Crystal & Case & Theory & Remark & Result \\
\hline
Ge–O scission by HF2⁻(aq) in the GeF3-OSiH3 cluster representing the oxide of SiGe & explicit solvation by 3 further H2O, 1 mol dm⁻³ etchant, by an associative mechanism & ωB97M-V/SMD//B3LYP-D4 & this method missed its lab check; no saddle was found, so a constrained structure stands in for it; in ωB97M-V/SMD it lies below a neighboring minimum, so is no barrier from that side & Gibbs energy of the first transition state relative to the separated reactants (Ge-F forms, 25 °C) 27.5 kJ/mol \\
the aqueous cleavage of the Zn-O bond of Zn(OH)(H2O)2-OZn(OH)(H2O)2 (a cluster model of an oxide of In, Ga, Zn or Sn, such as IGZO or ITO) by H3PO4 & 3 further explicit waters, etchant at 1 mol/L, a path on which the metal first binds the new group & ωB97M-V/SMD//B3LYP-D4 & this method missed its lab check; in ωB97M-V/SMD it lies below a neighboring minimum, so is no barrier from that side; includes the metal's uptake of water; the metal may hold too few waters; forms with a further bridge, which can be much lower, were left out & Gibbs energy of the first transition state relative to the separated reactants (Zn-O forms, 25 °C) -57.6 kJ/mol \\
the aqueous oxidation of the Si-H bond of Si(SiH3)F2-H (a cluster model of silicon) by HO2⁻ & 3 further explicit waters, etchant at 1 mol/L, multistep oxidation & LC-ωPBE-D3(BJ)/SMD//B3LYP-D4 & this method missed its lab check; no saddle was found, so a constrained structure stands in for it & Gibbs energy of the first transition state relative to the separated reactants (Si-O forms, 25 °C) 17.4 kJ/mol \\
aqueous Si–N bond cleavage in Si(NH2)3-NH2 (Si3N4 cluster model) by H2O with the assistance of NH3 & explicit solvation by 3 further H2O, 1 mol dm⁻³ etchant, by an associative mechanism & PBE0-D3(BJ)/SMD//B3LYP-D4 & this method missed its lab check; in ωB97M-V/SMD it lies below a neighboring minimum, so is no barrier from that side & Gibbs energy of the first transition state relative to the separated reactants (Si-O forms and H transfer, 25 °C) 55.4 kJ/mol; Gibbs energy of the second transition state relative to the separated reactants (H transfer, 25 °C) 53.3 kJ/mol \\
the aqueous cleavage of the Si-C bond of SiF3-CH3 (a cluster model of a low-k organosilicate) by F⁻ & 2 further explicit waters, etchant at 1 mol/L, associative path & DLPNO-CCSD(T)/CBS//B3LYP-D4 plus ωB97M-V/SMD solvation & this method missed its lab check; no saddle was found, so a constrained structure stands in for it; in ωB97M-V/SMD it lies below a neighboring minimum, so is no barrier from that side & Gibbs energy of the first transition state relative to the separated reactants (Si-F forms, 25 °C) 31.8 kJ/mol \\
the aqueous cleavage of the Si-H bond of SiF3-H by water & 3 further explicit waters, in pure water, associative path & LC-ωPBE-D3(BJ)/SMD//B3LYP-D4 & this method missed its lab check; no saddle was found, so a constrained structure stands in for it; in ωB97M-V/SMD it lies below a neighboring minimum, so is no barrier from that side & Gibbs energy of the first transition state relative to the separated reactants (Si-O forms, 25 °C) 24.3 kJ/mol \\
the aqueous cleavage of the Si-O bond of Si(OH)3-OAs(OH)2 (a cluster model of arsenic-doped oxide) by water (helped by H3PO4) & 3 further explicit waters, etchant at 1 mol/L, associative path & ωB97M-V/C-PCM//B3LYP-D4 & this method missed its lab check; in ωB97M-V/SMD it lies below a neighboring minimum, so is no barrier from that side & Gibbs energy of the first transition state relative to the separated reactants (Si-O forms, 25 °C) 51.8 kJ/mol \\
breaking of the Si–O bond in the SiO2 model compound Si(OSiH3)F2-OSiH3 by ethanoic acid under aqueous conditions & explicit solvation by 3 further H2O, 1 mol dm⁻³ etchant, by an associative mechanism & ωB97M-V/C-PCM//B3LYP-D4 & this method missed its lab check; in ωB97M-V/SMD it lies below a neighboring minimum, so is no barrier from that side & Gibbs energy of the first transition state relative to the separated reactants (Si-O forms, 25 °C) 47.7 kJ/mol \\
Si-Ge bond breaking by H2O in the water-solvated Si(OH)3-GeH3 cluster model of SiGe & extra explicit H2O: 3, medium: pure water, mechanism: associative & PBE0-D3(BJ)/SMD//B3LYP-D4 & this method missed its lab check; in ωB97M-V/SMD it lies below a neighboring minimum, so is no barrier from that side & Gibbs energy of the first transition state relative to the separated reactants (Si-O forms, 25 °C) 59.2 kJ/mol; Gibbs energy of the third transition state relative to the separated reactants (H transfer, 25 °C) 37.9 kJ/mol \\
oxidative attack of the HO2⁻ ion in water on the Si–Si bond of SiHF-Si at a (100)-type edge of the hydrogen-terminated Si10 cage model of silicon & 3 extra explicit H2O, [etchant] = 1 M, multistep oxidation pathway & ωB97M-V/C-PCM//B3LYP-D4 & this method missed its lab check; no saddle was found, so a constrained structure stands in for it & Gibbs energy of the first transition state relative to the separated reactants (Si-O forms, 25 °C) 26.2 kJ/mol \\
aqueous cleavage of the Si-Ge bond of Si(OSiH3)2(GeH3)-GeH3 (a cluster model of SiGe under its native oxide) by F⁻ & explicit solvation by 3 further H2O, 1 mol dm⁻³ etchant, by an associative mechanism & LC-ωPBE-D3(BJ)/SMD//B3LYP-D4 & this method missed its lab check; in ωB97M-V/SMD it lies below a neighboring minimum, so is no barrier from that side & Gibbs energy of the first transition state relative to the separated reactants (Si-F forms, 25 °C) 43.6 kJ/mol; Gibbs energy of the third transition state relative to the separated reactants (Si-O forms, 25 °C) 66.6 kJ/mol; Gibbs energy of the fourth transition state relative to the separated reactants (H transfer, 25 °C) 56.0 kJ/mol \\
the aqueous cleavage of the Ge-H bond of Ge(GeH3)(OH)2-H (a cluster model of germanium) by water & 3 further explicit waters, in pure water, associative path & ωB97M-V/SMD//B3LYP-D4 & this method missed its lab check; in ωB97M-V/SMD it lies below a neighboring minimum, so is no barrier from that side & Gibbs energy of the first transition state relative to the separated reactants (Ge-O forms and 2 H transfers, 25 °C) 94.3 kJ/mol \\
Si-H cleavage reaction between F⁻(aq) and the SiH(GeH3)F-H cluster model of SiGe & explicit solvation by 3 further H2O, 1 mol dm⁻³ etchant, by an associative mechanism & DLPNO-CCSD(T)/CBS//B3LYP-D4 plus ωB97M-V/SMD solvation & this method missed its lab check; no saddle was found, so a constrained structure stands in for it; in ωB97M-V/SMD it lies below a neighboring minimum, so is no barrier from that side & Gibbs energy of the first transition state relative to the separated reactants (Si-F forms, 25 °C) 33.3 kJ/mol \\
aqueous-phase oxidation by peroxyacetic acid of the Si-Si bond in silicon modeled as a SiH(OH)2-SiH3 cluster & 3 extra explicit H2O, [etchant] = 1 M, multistep oxidation pathway & PBE0-D3(BJ)/SMD//B3LYP-D4 & this method missed its lab check; in ωB97M-V/SMD it lies below a neighboring minimum, so is no barrier from that side & Gibbs energy of the first transition state relative to the separated reactants (Si-O forms and H transfer, 25 °C) 57.3 kJ/mol \\
aqueous oxidation of the Si-Si bond of Si(AsH2)(SiH3)(OH)-SiH3 (a cluster model of silicon with arsenic) by H2O2 & 3 extra explicit H2O, [etchant] = 1 M, multistep oxidation pathway & LC-ωPBE-D3(BJ)/SMD//B3LYP-D4 & this method missed its lab check; in ωB97M-V/SMD it lies below a neighboring minimum, so is no barrier from that side & Gibbs energy of the first transition state relative to the separated reactants (Si-O forms and H transfer, 25 °C) 71.2 kJ/mol \\
Si–O bond scission in Si(OH)2F-OSiH3, a molecular model of SiO2, via acidic hydrolysis with H3O⁺ in water & 1 further explicit water, etchant at 1 mol/L, associative path & PBE0-D3(BJ)/SMD//B3LYP-D4 & this method missed its lab check; in ωB97M-V/SMD it lies below a neighboring minimum, so is no barrier from that side; with so few waters the separated reactants lie too high, so the etchant seems too reactive & Gibbs energy of the first transition state relative to the separated reactants (Si-O forms and H transfer, 25 °C) 76.3 kJ/mol \\
reaction of SiH3-Br with F⁻ in water that breaks the Si–Br bond & explicit solvation by 3 further H2O, 1 mol dm⁻³ etchant, by an associative mechanism & ωB97M-V/SMD//B3LYP-D4 & this method missed its lab check; no saddle was found, so a constrained structure stands in for it; in ωB97M-V/SMD it lies below a neighboring minimum, so is no barrier from that side & Gibbs energy of the first transition state relative to the separated reactants (Si-F forms, 25 °C) 28.8 kJ/mol \\
the aqueous cleavage of the Si-C bond of SiF3-CH3 (a cluster model of a low-k organosilicate) by water (helped by ethylenediamine) & 3 further explicit waters, etchant at 1 mol/L, associative path & ωB97M-V/SMD//B3LYP-D4 & this method missed its lab check; in ωB97M-V/SMD it lies below a neighboring minimum, so is no barrier from that side & Gibbs energy of the first transition state relative to the separated reactants (Si-O forms and H transfer, 25 °C) 30.3 kJ/mol \\
aqueous H2O2 oxidation of the Si–H bond in the SiGe model cluster SiH2(GeH3)–H & 3 extra explicit H2O, [etchant] = 1 M, multistep oxidation pathway & r²SCAN-D4/SMD//B3LYP-D4 & this method missed its lab check; in ωB97M-V/SMD it lies below a neighboring minimum, so is no barrier from that side & Gibbs energy of the first transition state relative to the separated reactants (Si-O forms and 2 H transfers, 25 °C) 81.9 kJ/mol \\
the aqueous cleavage of the Si-Si bond of SiH(OSiH3)(SiH3)-SiH3 (a cluster model of silicon's native oxide) by OH⁻ & 3 further explicit waters, etchant at 1 mol/L, associative path & LC-ωPBE-D3(BJ)/SMD//B3LYP-D4 & this method missed its lab check; in ωB97M-V/SMD it lies below a neighboring minimum, so is no barrier from that side & Gibbs energy of the first transition state relative to the separated reactants (Si-O forms and H transfer, 25 °C) 38.1 kJ/mol \\
the aqueous cleavage of the Ti-N bond of Ti(NH2)3-NHTi(NH2)3 (a cluster model of a nitrogen-rich nitride of Ti) by H3PO4 & 3 further explicit waters, etchant at 1 mol/L, a path on which the metal first binds the new group & r²SCAN-D4/SMD//B3LYP-D4 & this method missed its lab check; in ωB97M-V/SMD it lies below a neighboring minimum, so is no barrier from that side; includes the metal's uptake of water; the metal may hold too few waters; forms with a further bridge, which can be much lower, were left out & Gibbs energy of the first transition state relative to the separated reactants (Ti-O forms, 25 °C) -377.8 kJ/mol \\
Si-N cleavage reaction in the SiN_x wet etch by aqueous HF (model cluster Si(NH2)2F-NHSiH3) & explicit solvation by 2 further H2O, 1 mol dm⁻³ etchant, by an associative mechanism & ωB97M-V/SMD//B3LYP-D4 & this method missed its lab check; in ωB97M-V/SMD it lies below a neighboring minimum, so is no barrier from that side & Gibbs energy of the first transition state relative to the separated reactants (Si-F forms, 25 °C) 22.2 kJ/mol; Gibbs energy of the third transition state relative to the separated reactants (H transfer, 25 °C) -32.5 kJ/mol \\
aqueous cleavage of the Si-Cl bond of Si(SiH3)3-Cl (a cluster model of silicon after a halogen's etch) by HO2⁻ (keeping its O-O bond) & explicit solvation by 3 further H2O, 1 mol dm⁻³ etchant, by an associative mechanism & r²SCAN-D4/SMD//B3LYP-D4 & this method missed its lab check; no saddle was found, so a constrained structure stands in for it; in ωB97M-V/SMD it lies below a neighboring minimum, so is no barrier from that side & Gibbs energy of the first transition state relative to the separated reactants (Si-O forms, 25 °C) 26.1 kJ/mol \\
cleavage of the Si–Ge bond by aqueous OH⁻ in the SiHF2-GeH3 cluster model of SiGe & explicit solvation by 3 further H2O, 1 mol dm⁻³ etchant, by an associative mechanism & r²SCAN-D4/SMD//B3LYP-D4 & this method missed its lab check; no saddle was found, so a constrained structure stands in for it & Gibbs energy of the first transition state relative to the separated reactants (Si-O forms and H transfer, 25 °C) 36.0 kJ/mol \\